According to PBEsol, the (010) face of orthorhombic Sr₂FeO₃ (strontium iron oxide) (#71) (7.6-Å-thick slab) has a work function Φ of 2.11 eV.
According to PBEsol, the (112̄0) face of trigonal V₂CoNi₂Si₄ (vanadium cobalt nickel silicide) (#156) (7.5-Å-thick slab) has a work function Φ of 4.52 eV.